Computed values

crystal, space group, theory, Au–Zn nearest-neighbor distance [Å], Cu–Zn nearest-neighbor distance [Å]
CuAuZn₂, "I4̄m2, No. 119", r2SCAN, 2.65, 2.65